Simulation summary

compound & space group & system & functional & result \\
\hline
ordered In$_{0.5}$Al$_{3.5}$NP$_3$ & Pmm2 & - & PET-OMAD-S (machine-learned potential) & cell volume per atom 18 Å³ per atom \\
Sc2TiO5 & Cmcm & +1.6% biaxial strain in the (001) plane & MACE-MPA-0 (machine-learned potential) & cell volume per atom 13 Å³ per atom \\
iron(III) sulfide & P-31c & - & PBEsol & wavenumber of the lowest-lying optical phonon at the Brillouin zone centre (negative if imaginary) -100.6 1/cm \\
LaRbSe2 & No. 166 & with the lattice vectors of RbLaS2 & PET-OMAD-S (machine-learned potential) & C44 33.05 GPa; polycrystalline Poisson's ratio ν (Hill average) 0.324; longitudinal wave velocity of the polycrystalline aggregate 3.861 km s⁻¹; S-wave velocity of the polycrystalline material 1.970 km s⁻¹; elastic Debye temperature θ$_D$ 212.1 K \\